Relaxed structures from a DFT study of anatase TiO2 with 1 B for Ti and 1 F for O in 16 formula units; lowest arrangement found, stress-free

They can include metastable forms, forms that only their symmetry keeps from distorting, and reference structures, such as a clean host or a free molecule. Many lattices were held, and may come from another functional. Learned potentials proposed many of the starting structures, and made any amorphous part.

A crystal, started in the anatase structure (1 B, 1 F, 31 O and 15 Ti atoms), loosely relaxed in PBEsol with the lattice free:
48
Lattice="7.5711 0.017 0.0099 0.017 7.5254 0.0521 0.0123 0.0648 9.5164" pbc="T T T"
Ti 3.815 3.804 0.072
Ti 3.819 7.52 0.09
O 7.541 1.895 0.424
O 0.072 5.654 0.416
O 3.84 1.886 0.466
O 3.748 5.656 0.473
O 3.887 3.777 2.049
O 7.515 3.765 1.991
O 0.155 7.523 2.042
O 3.697 7.503 2.085
Ti 7.532 5.698 2.337
Ti 0.02 1.898 2.415
Ti 3.796 1.885 2.419
Ti 3.808 5.65 2.578
O 5.698 1.802 2.829
O 1.91 1.971 2.791
O 5.742 5.73 2.79
O 1.864 5.343 3.022
B 1.321 4.948 4.246
O 3.792 1.939 4.408
O 0.028 1.975 4.379
O 0.071 5.492 4.384
O 3.935 5.727 4.408
Ti 5.69 1.94 4.795
Ti 1.907 2.043 4.801
Ti 5.677 5.706 4.833
O 1.834 3.98 5.081
F 1.865 0.119 5.157
O 5.788 0.06 5.19
O 5.688 3.804 5.213
O 1.961 2.028 6.663
O 5.682 1.934 6.781
O 5.733 5.702 6.805
O 1.918 5.755 7.023
Ti 5.695 3.806 7.186
Ti 1.935 3.934 7.216
Ti 1.964 7.527 7.227
Ti 5.725 7.573 7.22
O 0.031 0.132 7.549
O 3.825 0.093 7.557
O 0.025 3.789 7.57
O 3.819 3.839 7.591
O 1.929 0.14 9.113
O 1.923 3.794 9.156
O 5.704 3.874 9.166
O 5.723 7.554 9.21
Ti 0.037 0.102 9.481
Ti 0.02 3.809 9.522

A crystal, started in the anatase structure (1 B, 1 F, 31 O and 15 Ti atoms), loosely relaxed in PBEsol with the lattice free:
48
Lattice="7.5564 0.0136 -0.0484 0.0136 7.5477 -0.0088 -0.0602 -0.0109 9.4969" pbc="T T T"
Ti 3.835 3.84 -0.025
O 0.049 1.883 0.34
O 3.731 1.896 0.314
O 3.878 5.684 0.284
O 7.527 5.679 0.272
O 0.031 0.011 1.909
O 3.779 0.019 1.901
O 3.869 3.792 1.897
O 7.519 3.779 1.875
Ti 3.776 1.895 2.268
Ti 7.52 1.894 2.259
Ti 0.15 5.665 2.336
O 1.932 5.633 2.394
Ti 3.756 5.68 2.412
O 5.654 1.868 2.681
O 1.881 1.951 2.707
O 5.773 5.728 2.737
O -0.002 1.847 4.296
O 3.757 1.987 4.278
O 3.836 5.629 4.254
O 0.19 5.611 4.382
Ti 1.867 2.011 4.622
Ti 5.594 5.672 4.598
Ti 5.646 1.903 4.669
F 1.936 0.127 5.028
O 5.662 0.017 5.053
O 1.683 3.846 5.086
O 5.746 3.778 5.059
B 1.137 5.125 5.218
O 1.571 5.651 6.442
O 5.529 1.9 6.629
O 1.889 1.894 6.652
O 5.681 5.671 6.663
Ti 5.648 3.798 7.013
Ti 5.605 7.541 6.995
Ti 1.827 7.541 7.059
Ti 1.888 3.703 7.176
O 7.494 0.084 7.395
O 7.506 3.729 7.441
O 3.72 3.876 7.42
O 3.704 7.457 7.394
O 5.604 0.06 8.994
O 5.617 3.714 9.008
O 1.843 7.483 8.96
O 1.852 3.804 9.056
Ti 7.475 3.788 9.42
Ti 3.754 7.526 9.425
Ti 7.489 7.547 9.386

A crystal, started in the anatase structure (1 B, 1 F, 31 O and 15 Ti atoms), relaxed in PBEsol with the lattice free:
48
Lattice="7.5685 -0.0201 -0.0634 -0.0201 7.5549 0.0056 -0.0789 0.007 9.4766" pbc="T T T"
Ti -0.005 3.8 0.003
Ti 3.803 0.021 0.128
O 3.736 1.958 0.327
O 7.513 5.683 0.326
O 0.124 1.927 0.405
O 4.14 5.643 0.589
B 4.519 5.101 1.826
O 7.492 0.021 1.924
O 7.437 3.79 1.902
O 3.95 3.853 1.94
O 3.71 0.152 1.951
Ti 7.519 1.901 2.326
Ti -0.014 5.701 2.344
Ti 3.724 1.898 2.369
O 5.642 1.897 2.738
O 5.459 5.601 2.691
O 1.84 2.022 2.764
O 1.727 5.672 2.824
O 3.733 1.948 4.334
O 7.403 5.741 4.292
O -0.041 1.898 4.368
F 3.671 5.662 4.631
Ti 1.862 1.929 4.747
Ti 5.642 1.909 4.684
Ti 1.709 5.731 4.652
Ti 5.597 5.713 4.722
O 1.849 0.033 5.112
O 5.564 0.019 5.083
O 1.775 3.841 5.117
O 5.62 3.804 5.079
O 1.874 1.93 6.709
O 5.581 1.907 6.669
O 1.722 5.719 6.722
O 5.655 5.693 6.665
Ti 5.625 3.787 7.049
Ti 1.855 0.026 7.118
Ti 5.573 0.038 7.11
Ti 1.796 3.867 7.056
O 3.709 3.873 7.449
O -0.057 0.086 7.538
O -0.065 3.771 7.496
O 3.704 7.514 7.5
O 5.625 3.725 9.003
O 5.612 0.113 9.061
O 1.834 3.938 9.082
O 1.85 7.484 9.118
Ti 3.678 3.76 9.365
Ti -0.051 0.053 9.473

A crystal, started in the anatase structure (1 B, 1 F, 31 O and 15 Ti atoms), relaxed in r2SCAN+rVV10 with the lattice free:
48
Lattice="7.5728 -0.0199 -0.0581 -0.0198 7.5603 0.0067 -0.0726 0.0084 9.4494" pbc="T T T"
Ti 3.799 0.008 0.141
O 3.72 1.957 0.33
O 7.5 5.688 0.322
O 0.128 1.929 0.399
O 4.144 5.646 0.592
B 4.522 5.109 1.83
O 7.506 0.021 1.928
O 7.441 3.794 1.907
O 3.956 3.865 1.949
O 3.712 0.151 1.964
Ti 7.531 1.902 2.325
Ti -0.005 5.705 2.332
Ti 3.73 1.902 2.366
O 5.65 1.899 2.728
O 5.464 5.613 2.681
O 1.845 2.032 2.755
O 1.743 5.673 2.801
O 3.74 1.958 4.329
O 7.421 5.752 4.28
O -0.037 1.892 4.363
Ti 1.731 5.738 4.628
F 3.684 5.653 4.63
Ti 1.867 1.934 4.738
Ti 5.648 1.911 4.674
Ti 5.616 5.719 4.708
O 1.87 0.033 5.09
O 5.564 0.018 5.066
O 1.78 3.846 5.098
O 5.635 3.809 5.063
O 1.886 1.933 6.697
O 5.576 1.91 6.657
O 1.715 5.725 6.701
O 5.673 5.699 6.654
Ti 5.627 3.794 7.033
Ti 1.798 3.875 7.037
Ti 1.863 0.023 7.099
Ti 5.577 0.04 7.094
O 3.713 3.888 7.43
O -0.054 0.096 7.51
O -0.063 3.766 7.471
O 3.709 7.506 7.482
O 5.616 0.124 9.046
O 5.628 3.717 8.986
O 1.837 3.953 9.064
O 1.854 7.478 9.1
Ti 3.679 3.763 9.348
Ti -0.051 0.056 9.442
Ti -0.083 3.809 9.451

A crystal, started in the anatase structure (1 B, 1 F, 31 O and 15 Ti atoms), relaxed in LDA with the lattice free:
48
Lattice="7.5073 -0.0189 -0.0573 -0.0189 7.4944 0.0087 -0.0714 0.0109 9.3829" pbc="T T T"
Ti -0.005 3.773 0.003
Ti 3.769 0.014 0.128
O 3.698 1.939 0.33
O 7.444 5.639 0.324
O 0.128 1.914 0.399
O 4.107 5.598 0.585
B 4.48 5.065 1.819
O 7.434 0.022 1.914
O 3.682 0.139 1.946
O 3.919 3.823 1.934
O 7.375 3.763 1.897
Ti 3.697 1.879 2.347
Ti 7.46 1.889 2.309
Ti -0.005 5.656 2.324
O 5.599 1.883 2.709
O 1.828 2.01 2.736
O 5.42 5.562 2.673
O 1.732 5.625 2.785
O -0.038 1.881 4.331
O 3.708 1.939 4.3
O 7.358 5.705 4.256
Ti 5.598 1.898 4.643
F 3.652 5.613 4.59
Ti 1.714 5.689 4.605
Ti 1.851 1.92 4.7
Ti 5.562 5.672 4.674
O 5.517 0.022 5.034
O 5.582 3.779 5.028
O 1.849 0.038 5.058
O 1.767 3.813 5.062
O 5.535 1.896 6.611
O 5.617 5.652 6.61
O 1.864 1.919 6.652
O 1.71 5.676 6.654
Ti 1.843 0.028 7.048
Ti 5.536 0.039 7.042
Ti 1.786 3.836 6.99
Ti 5.58 3.764 6.984
O -0.062 3.74 7.421
O 3.683 3.849 7.375
O 3.678 7.449 7.437
O -0.054 0.09 7.455
O 5.579 3.695 8.927
O 5.57 0.124 8.983
O 1.822 3.918 8.998
O 1.835 7.424 9.037
Ti 3.656 3.736 9.28
Ti -0.048 0.058 9.381
